Calculated properties

At the DFT-LDA level, Pb2AsTaO6 [Amm2] (in the Pb2SbTaO6 lattice) shows a calculated band gap of 1.14 eV.